Crystal, System, Theory, Remark, Result
adsorbate-free Si(100) with buckled Si-Si dimers in a p(2×2) arrangement, "adsorbed product of the step MgCp2 → Mg(C5H5)* + C5H5*, adsorbate coverage of 0.85 per nm²", r²SCAN on r²SCAN+rVV10 geometries, the product may have lower forms, adsorption-induced vacuum level shift ΔE_vac (relative to the surface without adsorbate) -0.51 eV
amorphous In-Ga-O with In:Ga = 3:1, "O atom (bonded to 3 In and 1 Ga at 1.84 to 2.52 Å), undefected host, quenched structure no. 5", r2SCAN, "such values missed their lab check; a learned potential made the glass; the sign means little, as η is near 1", NQCC C_Q for ¹⁷O -3.47 MHz; asymmetry parameter of the nuclear quadrupole interaction 0.93
CH3CH2OH* dissociation to CH3CHOH* and H* on the Rh(111) surface with 1.9 preadsorbed EtCp ligands per nm², surface cell area 1.57 nm², harmonic transition-state theory on RPBE//rev-vdW-DF2, "the reactant is unbound in this method, so this means little", "200 °C forward rate constant, log10(k/s⁻¹) 6.2; 300 °C forward rate constant, log10(k/s⁻¹) 7.3; 400 °C forward rate constant, log10(k/s⁻¹) 8.1"
amorphous In-Ga-O with In:Ga = 1:5, "O atom (bonded to 1 In and 2 Ga at 1.82 to 2.11 Å) (the higher in coupling of 2 such), undefected host, quenched structure no. 6", HSE06 on r²SCAN geometries, such values missed their lab check; a learned potential made the glass, NQCC C_Q for ¹⁷O 5.28 MHz
Cr segregant at the coincidence interface between Rh(111) and β-Si3N4(0001), "interfacial solute density of one atom per 1.56 nm², 25:3 surface cells in coincidence at 30°, Si3N4 side strained by 2% and 2%", r2SCAN, "this method missed its lab check; an idealized interface, with no sites tried inside the Si3N4; the host has moments that may be an artifact; the fracture surfaces are metastable", "change in ideal work of separation per segregant atom, Rice-Wang thermodynamic model, segregant on the Rh fracture surface (negative if embrittling) 0.09 eV; areal change in interface separation energy caused by the solute, solute left on the Rh surface 0.01 J/m²"
amorphous oxide with a metal composition of In:Ga:Zn = 1:4:1, "Ga atom (neighbours O at 1.79, 1.80, 1.89 and 1.91 Å; nearest metal In at 2.80 Å; 2.71 Å from the defect) at an O vacancy (charge +2; the missing O was bonded to 3 Ga; nearest metals Ga at 2.4 Å, Ga at 2.7 Å, Ga at 2.9 Å, Ga at 3.3 Å and Ga at 3.5 Å)", r2SCAN, "not checked against measurements; a learned potential made the glass; without the cell's charged background, about 0.2 eV higher per unit of positive charge; with the core hole its sign may differ", Ga 1s XPS binding energy shift (initial-state approximation) referenced to the mean of all Ga sites in the defect-free film 0.37 eV; change in the atom's initial-state Ga 1s binding energy on introducing the defect 0.37 eV
hydroxylated α-Al2O3(0001) with 15.3 bridging OH per nm², "reaction O-H* + (O)2Zr(C5H5)(NMe2)* → (O)3Zr(C5H5)* + HNMe2 (later ligand exchange; following O-H* + ZrCp(NMe2)3 → O-Zr(C5H5)(NMe2)2* + HNMe2 and then O-H* + O-Zr(C5H5)(NMe2)2* → (O)2Zr(C5H5)(NMe2)* + HNMe2; the grafted Zr is bonded to three O of the surface), 1.37 nm² supercell", RPBE//r²SCAN+rVV10, not checked against measurements; the proton has already passed before the step; the starting fragment isn't quite the equation's, "energy of reaction including desorption of the gaseous product -0.10 eV; reaction energy to the bound products, pre-desorption 0.13 eV; desorption energy of the gas-phase product -0.23 eV"
c-BN, "hydrogen interstitial complexed with substitutional magnesium on the boron site, lowest formation energy configuration for each q", HSE06, not checked against measurements, lowest eigenvalue of the elastic dipole tensor in charge state 0 (positive for lattice expansion) 26.6 eV; second-largest principal component of the elastic dipole tensor for charge state 0 (positive if the defect expands the lattice) 32.6 eV; largest eigenvalue of the defect force-dipole tensor at charge 0 (positive when the defect expands the lattice) 32.6 eV